Calculated properties

When the reaction HfCl4 → HfCl3* + Cl* at a full inhibitor layer of butanethiol (bound by BuSH → C4H9S* + ½ H2; 5.7 per nm²) on Ru(0001), with a quarter layer of O in hcp hollows (2×2) (1.76 nm² cell) is calculated with r2SCAN+rVV10 (remark: not checked against measurements; the inhibitors move aside, over an unknown barrier), the energy of the adsorbed products relative to the separated reactants is 1.02 eV.